Calculated properties

1. hydroxylated m-HfO2(-111) (2.3 terminal OH and 2.3 μ-OH per nm²), band of the bend of CH bonded to two C (mixed with the C-C stretch of CH bonded to two C; the 2nd highest in wavenumber of 9 such; one mode per cell) at the reacting site after the step OH* + aniline → NHPh* + H2O, cell area 1.3 nm²: r2SCAN+rVV10 (remark: such values missed their lab check in r2SCAN+rVV10; the product may have lower forms) ν̃_harm 1475 cm-1
2. a-InGaZnO4 with 6.9 surface OH sites per nm², band of the Ga-O stretch of O bonded to Ga and Ti (mixed with the Ti-O stretch of OH bonded to Ga and Ti; Ti-Cl stretch of Cl bonded to Ti; one mode per cell) at the reacting site after the step O-H* + TiCl4 → O-TiCl3* + HCl, cell area 1.2 nm²: rev-vdW-DF2 (remark: such values missed their lab check in r2SCAN+rVV10; one small patch, and a learned potential made the glass; the product may have lower forms) ν̃_harm 447 cm-1
3. Q³ α-cristobalite SiO2(101) surface (4.9 SiOH nm⁻²), band of the Hf-C stretch of CH3 bonded to Hf (mixed with the torsion of OH bonded to Si; one mode per cell) at the reacting site after the step O-H* + HfCp2Me2 → O-Hf(C5H5)2Me* + CH4, cell area 1.6 nm²: r2SCAN+rVV10 (remark: such values missed their lab check in r2SCAN+rVV10; the product may have lower forms) ν̃_harm 478 cm-1, harmonic frequency with H replaced by D 429 cm-1
4. hydroxylated monoclinic ZrO2(001) slab carrying 7.5 bridging OH groups per square nanometer, band of the O-H stretch of hydrogen-bonded OH bonded to two Zr (the higher in wavenumber of 2 such; 2 modes per cell) at the reacting site after the step O-H* + SiMe3(NMe2) → O-SiMe3* + HNMe2, cell area 1.1 nm²: DFT-PBEsol (remark: such values missed their lab check in r2SCAN+rVV10; the product may have lower forms) intensity-weighted mean harmonic frequency 3186 cm-1
5. β-Si3N4(0001) surface terminated with 6.0 NH2 and 6.0 NH per nm², band of the rock of NH2 bonded to Si (mixed with the antisymmetric Si-N stretch of NH bonded to two Si; 3 modes per cell) at the reacting site before the step N-H* + Hf(OMe)4 → N-Hf(OMe)3* + MeOH, cell area 1.5 nm²: r2SCAN+rVV10 (remark: such values missed their lab check in r2SCAN+rVV10; less sure, as it couples to atoms that were held) intensity-weighted mean harmonic frequency 890 cm-1, harmonic frequency with H replaced by D 717 cm-1
6. clean (2 × 1) Si(001) surface, band of the bend of SiH bonded to Ge and two Si (2 modes per cell) at the reacting site after the step Ge2H6(g) → Ge2H5* + H* (at the two atoms of one dimer (bare Si and bare Ge)), cell area 2.4 nm²: r2SCAN+rVV10 (remark: the product may have lower forms) intensity-weighted mean harmonic frequency 619 cm-1, harmonic frequency with H replaced by D 460 cm-1
7. clean Si0.25Ge0.75(001)-2×1, band of the Si-B stretch of BH2 bonded to Si (one mode per cell) at the reacting site after the step BH3(g) → BH2* + H* (at the two atoms of one dimer (bare Si and bare Si)), 2.5 nm² cell: rev-vdW-DF2 (remark: the product may have lower forms) ν̃_harm 680 cm-1
8. C-type O3Y2, pair made of silicon incorporated on the yttrium sublattice and the oxygen self-interstitial (Si(Y)–O(i)), charge -1, C1 symmetry, local vibrational mode: the 4th highest of 5 found about its light atoms: DFT-r2SCAN (remark: its lab check passed, but had no case like this) ν_harm 801 cm-1, harmonic LVM frequency ω with ³⁰Si instead of ²⁸Si as the defect Si atom 798 cm-1
9. clean (2 × 1) Ge(001) surface, band of the Ge-Si stretch of SiH2 bonded to C and Ge (one mode per cell) at the reacting site after the step SiH3CH3(g) → SiH2CH3* + H* (at the two atoms of one dimer (bare Ge and bare Ge)), cell area 2.6 nm²: rev-vdW-DF2 (remark: the product may have lower forms) ν̃_harm 332 cm-1
10. AlN(10-10), with one NH2 on each top Al and one H on each top N, band of the C-C stretch of CH3 bonded to C (mixed with the rock of CH3 bonded to C; the higher in wavenumber of 2 such; 2 modes per cell) at the reacting site after the step N-H* + Hf(NEtMe)4 → N-Hf(NEtMe)3* + HNEtMe, 0.9 nm² cell: DFT-PBEsol (remark: the product may have lower forms) intensity-weighted mean harmonic frequency 1035 cm-1
11. zinc-blende ZnS in F-43m, vacancy of S next to interstitial H, charge +1, C2v symmetry, local vibrational mode: the 3rd highest of 3, a bend or wag of H across its bonds to Zn and Zn: HSE06 at r2SCAN's lattice harmonic wavenumber for a supercell of 64 lattice sites with single-k-point sampling 616 cm-1
12. rutile O2Ti in No. 136, pair made of the titanium vacancy and a hydrogen interstitial (V(Ti)–H(i)), charge -3, Cs symmetry, local vibrational mode: the 2nd highest of 2, a bend or wag of H across its bond to O: RPBE at r2SCAN's lattice (remark: the perfect host has unstable modes in r2SCAN) ν_harm 966 cm-1
13. GaN, pair made of boron incorporated on the gallium sublattice and manganese incorporated on the gallium sublattice (B(Ga)–Mn(Ga)), charge 0, C1 symmetry, local vibrational mode: the highest of 9: DFT-r2SCAN (remark: may lie within the host's longitudinal optical band) ν_harm 777 cm-1, ω_harm (defect B: ¹¹B → ¹⁰B) 796 cm-1
14. Ru(0001) with no preadsorbed species, band of the umbrella of CH3 bonded to N (mixed with the antisymmetric deformation of CH3 bonded to N; 7 modes per cell) at the reacting site after the step Ti(NMe2)4 → Ti(NMe2)3* + NMe2*, cell area 1.0 nm²: rev-vdW-DF2 (remark: such values missed their lab check in r2SCAN+rVV10; the product may have lower forms) intensity-weighted mean harmonic frequency 1390 cm-1
15. zircon-type O4SiZr, hydrogen interstitial (H(i)), charge +1, C1 symmetry, local vibrational mode: the 2nd highest of 4, a bend or wag of H across its bond to O: PBEsol at r2SCAN's lattice ν_harm 1220 cm-1